Crystal & Symmetry & Functional & Density ρ [g/cm3] & Energy above the convex hull of competing phases [meV per atom] & Energy of cohesion [eV/atom] & DOS at the Fermi level [per eV per atom] \\
\hline
Sc3ZrN & R-3m & DFT-r2SCAN & 4.15 & 42 & 5.36 & 0.52 \\